Calculated properties

LaCeMg2Hg4 (R-3m) | r2SCAN meta-GGA | atomic volume 24.9 A^3/atom
Ba2Zn17 (R-3m) | r2SCAN meta-GGA | atomic volume 17.5 A^3/atom
YScZr2N4 (Imma) | r2SCAN meta-GGA | atomic volume 12.5 A^3/atom
Ca3Ni2Ge3 (Cmcm) | r2SCAN meta-GGA | atomic volume 19.8 A^3/atom